First-principles data

La2YCuTe5 [Cmc21, orthorhombic] by r²SCAN+rVV10 => Cu–Te nearest-neighbor distance 2.60 angstrom, Y–Te nearest-neighbor distance 2.92 angstrom, La–Te nearest-neighbor distance 3.22 angstrom
Ca2BiIrO6 [P21/c, monoclinic] by DFT (r2SCAN) => absolute value of the nuclear quadrupole coupling constant of bismuth 86.8 MHz, frequency of the uppermost Bi NQR line 14.0 MHz
Y2HfIr4Si3 [P-4m2, tetragonal] by DFT (r2SCAN) => g(EF) 0.36 per eV per atom
LaNiAu [C2/m, monoclinic] by DFT (r2SCAN) => formation enthalpy -0.57 eV/atom